compound & case & functional & remark & result \\
\hline
HCl adsorbed on Mo/N-terminated β-Mo2N(001) & - & rev-vdW-DF2 & some starts fell apart, so it may be short-lived & shortest Cl–Mo bond length between adsorbate and surface 2.69 Å; d(Cl–H) in the adsorbate 1.31 Å \\
chlorine atom bound to the bare molybdenum(110) surface & coverage of 0.89 × 10¹⁴ cm⁻² & r²SCAN+rVV10 & - & shortest bond from adsorbate Cl to surface Mo 2.50 Å \\